Computed values

1. hexagonal Ca3GaN3 in P6_3/m: HSE06 hybrid DFT calculated band gap 1.86 eV
2. Bi3AuSe2 in P-3m1: r2SCAN meta-GGA calculated band gap 0.00 eV